| Crystal | Space group | Theory | Remark | Alloy formation enthalpy from the Amm2 parent compounds Pb3ZnSTe3 and Pb3ZnSSe3 [meV/atom] |
|---|---|---|---|---|
| ZnPb3STeSe2 | Amm2 | HSE12 | doubtful: it relaxed to a cell whose proportions differ from the given one's by over 8% | 30.20 |